Crystal  Case  Theory  Remark  Isotropic ¹³⁹La hyperfine coupling a [MHz]  Axial ¹³⁹La hyperfine coupling b (A∥ = a + 2b) [MHz]
hexagonal La2O3  nearest-neighbor Y_La–Y_La pair, charge +1, spin 1/2, about Cs symmetry, nucleus: La with 7 O at 2.37 to 2.71 Å, 4.34 Å from the atom with the most spin  r2SCAN on HSE06 geometries  the isotropic part lacks core polarization  10.9  6.45